Relaxed structures from a DFT study of these cases:
- an O vacancy near the interface of amorphous HfO2 on amorphous InGaZn4O7
- an O vacancy with added N near the interface of amorphous HfO2 on amorphous InGaZn4O7

They can include metastable forms and reference structures, such as a clean host or a free molecule. Learned potentials proposed many of the starting structures, and made any amorphous part.

A periodic cell (Ga11Hf40In11O157Zn44), relaxed in r2SCAN:
263
Lattice="11 0 0 0 11 0 0 0 26.5684" pbc="T T T"
O 4.391 8.652 0.138
O 2.989 6.515 0.625
O 0.022 7.169 0.56
O 9.753 9.505 0.812
In 1.463 2.575 0.862
O 6.808 8.9 0.875
Zn 7.391 7.039 1.093
O 1.941 10.033 1.08
Zn 0.085 10.857 1.122
O 6.203 5.501 1.258
Zn 5.963 1.791 1.352
O 1.335 4.531 1.475
Zn 2.926 8.377 1.492
O 5.272 10.961 1.502
In 7.991 10.462 1.575
Zn 4.446 5.951 1.939
O 10.855 1.599 2.033
Zn 3.411 0.1 2.073
O 7.816 1.422 2.212
Zn 10.169 7.871 2.189
O 5.294 3.235 2.402
O 2.61 1.82 2.453
Zn 5.595 9.064 2.501
O 8.847 4.097 2.657
Zn 6.856 4.306 2.695
Ga 9.271 2.345 2.797
O 8.423 7.227 2.764
O 4.265 7.756 2.848
Zn 1.468 5.153 3.263
O 3.469 5.376 3.582
O 0.079 6.456 3.639
O 7.062 9.923 3.558
Zn 0.979 1.817 3.731
In 3.745 3.174 3.736
O 10.285 9.137 3.862
O 3.963 10.524 3.917
In 8.994 5.667 4.12
Zn 5.763 0.179 4.366
O 1.714 3.494 4.435
O 9.927 1.829 4.511
O 2.184 8.295 4.462
Zn 8.212 8.683 4.509
O 7.023 4.834 4.603
Ga 3.623 6.982 4.602
Zn 10.146 10.892 4.713
Ga 0.402 7.898 4.75
O 1.255 0.244 5.042
O 5.055 2.018 4.987
Ga 2.728 9.972 5.106
Zn 6.391 3.312 5.543
O 8.246 7.141 5.665
O 5.055 7.33 5.696
O 10.017 4.895 5.847
Zn 1.019 4.631 5.939
O 8.864 10.283 6.05
Zn 9.545 3.005 6.126
Zn 6.498 6.072 6.143
O 2.381 6.032 6.248
O 5.976 10.782 6.364
Ga 1.182 1.292 6.613
O 0.095 7.867 6.553
O 7.761 2.342 6.739
Zn 4.695 1.303 6.764
Zn 5.352 8.913 6.766
O 3.255 9.384 6.815
Ga 7.676 0.423 6.897
O 0.445 2.927 6.937
O 5.335 4.415 6.93
O 2.862 1.037 7.322
In 9.432 6.495 7.317
Zn 10.179 9.476 7.33
Zn 3.676 5.208 7.487
Zn 1.975 7.583 7.545
O 0.102 0.197 7.654
O 7.592 5.49 8.028
O 6.323 8.262 8.397
Ga 2.656 10.381 8.363
In 6.586 3.591 8.501
O 5.197 1.951 8.563
O 7.712 0.183 8.71
O 10.68 5.491 8.697
O 9.42 8.307 8.735
Zn 0.582 3.764 8.766
O 2.562 4.041 8.949
O 3.479 6.807 8.86
O 1.485 9.009 8.867
Zn 3.334 2.285 9.253
Ga 0.185 0.808 9.396
Zn 4.607 8.282 9.467
O 4.185 10.191 9.53
Zn 5.808 0.433 9.583
O 2.013 0.742 9.738
In 6.681 6.4 9.71
O 10.552 2.445 9.814
In 7.735 9.261 9.777
O 5.34 4.781 10.151
In 10.932 8.828 10.311
Zn 8.382 1.292 10.4
Ga 10.2 5.817 10.41
O 10.072 10.79 10.408
O 7.378 2.997 10.51
In 3.29 5.428 10.461
O 8.381 6.021 10.957
O 5.978 8.041 10.958
O 0.505 6.958 11.123
O 6.988 10.915 11.073
O 4.07 1.902 11.217
In 3.194 10.888 11.341
Zn 5.611 3.216 11.487
O 8.978 8.717 11.478
O 10.406 4.405 11.589
Zn 10.786 2.486 11.803
Zn 8.436 4.157 11.755
O 1.53 9.705 11.899
Zn 2.087 7.884 12.122
O 2.321 4.586 12.189
O 3.756 6.865 12.162
Zn 9.281 10.462 12.287
Zn 2.781 2.713 12.402
O 9.153 1.445 12.486
Zn 8.329 7.307 12.609
Ga 5.15 8.024 12.674
O 4.555 9.972 12.721
O 1.166 1.63 12.887
Zn 0.478 5.562 12.898
Zn 6.398 10.748 12.885
O 5.119 3.97 13.278
O 6.56 6.99 13.506
Zn 3.592 5.283 13.557
Zn 0.934 10.733 13.63
O 6.455 1.557 13.698
O 8.128 3.955 13.693
O 9.694 6.421 13.821
O 1.436 7.201 13.787
Ga 8.229 2.119 13.95
O 10.167 9.829 13.927
O 0.011 3.904 13.981
Zn 6.519 5.071 13.969
O 7.353 9.449 14.004
O 3.194 2.456 14.391
Zn 10.713 8.003 14.38
O 4.529 8.217 14.645
Zn 3.994 10.159 14.659
Hf 1.272 2.605 14.947
Hf 5.123 2.358 14.986
O 2.077 9.757 14.975
O 10.857 4.22 15.424
O 3.009 5.712 15.39
Hf 8.712 10.02 15.444
O 8.743 1.121 15.488
Hf 2.499 7.677 15.5
Hf 6.499 7.866 15.543
O 0.686 0.9 15.568
Hf 9.154 5.604 15.662
O 4.672 0.516 15.824
O 7.069 5.818 15.774
O 8.655 7.833 15.887
O 4.979 4.133 15.983
O 0.601 7.513 16.198
O 8.402 3.857 16.441
O 6.869 9.781 16.514
O 10.277 9.711 16.636
O 6.457 2.17 16.69
O 1.944 3.238 16.779
Hf 1.24 10.428 16.934
O 5.227 7.319 17.019
Hf 3.315 4.643 17.124
O 2.712 8.86 17.264
Hf 8.803 2.088 17.403
Hf 6.574 4.403 17.36
Hf 5.928 0.309 17.471
O 9.802 5.947 17.573
Hf 10.38 7.885 17.752
O 2.148 0.798 17.981
O 10.428 0.915 18.097
O 2.886 6.247 18.241
O 10.222 3.354 18.364
O 7.811 0.55 18.487
Hf 1.013 2.326 18.498
O 4.836 4.204 18.466
Hf 4.122 7.967 18.464
O 7.384 5.782 18.67
O 4.882 9.957 18.651
O 7.673 3.21 18.79
O 8.761 8.737 18.775
O 0.358 9.534 18.765
O 5.269 1.56 19.237
O 2.333 3.852 19.192
Hf 9.05 4.833 19.279
O 0.543 7.134 19.434
Hf 9.54 10.597 19.477
O 5.652 7.571 19.845
Hf 4.194 3.243 20.128
Hf 1.847 5.686 20.094
Hf 7.674 7.823 20.215
O 2.515 10.385 20.319
O 2.988 7.625 20.428
Hf 4.468 10.942 20.384
O 0.89 1.976 20.496
Hf 7.215 2.016 20.524
Hf 1.199 8.83 20.511
O 9.132 1.33 20.618
O 10.931 4.696 20.619
O 8.999 6.455 20.683
O 5.911 3.542 21.032
O 8.519 3.842 21.122
O 3.589 5.014 21.141
O 10.93 10.429 21.058
O 6.356 0.293 21.18
O 3.521 1.581 21.25
O 8.486 9.563 21.155
Hf 10.306 2.754 21.521
Hf 4.776 7.458 21.71
Hf 1.747 0.601 21.867
O 4.723 9.512 21.858
O 10.82 7.979 22.102
O 6.797 8.053 22.14
O 1.427 6.034 22.213
Hf 10.232 5.899 22.282
O 1.781 9.521 22.539
O 7.381 2.237 22.695
O 5.786 5.921 22.663
Hf 6.891 4.207 22.759
Hf 9.889 9.891 22.831
Hf 6.599 10.075 22.773
O 10.962 1.239 22.853
O 1.922 3.277 23.049
Hf 3.138 4.766 23.15
O 10.404 3.958 23.172
O 8.387 5.694 23.233
O 3.533 7.213 23.301
Hf 1.479 7.762 23.48
O 8.322 10.965 23.496
O 4.734 3.553 23.597
O 2.347 0.801 23.872
O 8.769 8.455 23.897
O 5.72 0.446 24.139
Hf 7.155 7.104 24.124
Hf 0.649 2.42 24.479
O 10.974 6.713 24.522
O 5.947 8.798 24.475
O 0.03 9.576 24.575
Hf 7.685 1.58 24.664
Hf 4.144 1.93 24.733
O 7.435 3.802 24.798
Zn 9.347 4.135 24.931
O 2.526 5.66 24.879
O 9.556 2.083 24.966
O 2.261 8.452 25.216
O 5.65 6.148 25.262
Hf 3.967 7.193 25.44
Hf 1.991 10.446 25.445
O 2.57 2.808 25.649
Hf 9.894 8.127 25.641
O 0.142 4.033 25.757
O 3.805 0.159 25.868
O 8.283 6.932 25.888
O 0.768 0.943 26.093
O 5.563 2.484 26.076
Zn 6.073 4.418 26.149
Hf 5.621 10.155 26.06
O 7.375 0.262 26.22
Hf 1.156 5.69 26.41
